First-principles data

W₅Mo₇ in #10, neutral Mo monovacancy (VMo) (site 2 of 4), 24-atom cell; r2SCAN meta-GGA; mean density of states in a window of roughly ±0.4 eV centred on E_F 0.535 states/eV per atom
ScNbAs in #129; r2SCAN meta-GGA; mean density of states in a window of roughly ±0.4 eV centred on E_F 0.597 states/eV per atom
Co₅Si₃ in #193, substitutional Cu on the Co site (CuCo) (8-fold site), 1 in 20; HISS; mean density of states in a window of roughly ±0.4 eV centred on E_F 0.092 states/eV per atom; spin polarization near the Fermi level 97.06 %; total spin magnetic moment of the cell 22 μB; maximum site-projected spin moment 1.671 μB
NiAu₇ in #225, substitutional Pd on the Au site (PdAu) (next to 10 Au and 2 Ni), 1 in 28; DFT (PBEsol) (remark: doubtful); mean density of states in a window of roughly ±0.4 eV centred on E_F 0.525 states/eV per atom